Calculations on CrFeIr2 [Pmm2] with DFT (PBEsol) (remark: doubtful: the cells may be in different spin or electronic states, so their differences needn't come from the stated change) yield a D(E) averaged from about 0.4 eV below to about 0.4 eV above E_F of 0.929 states/eV per atom.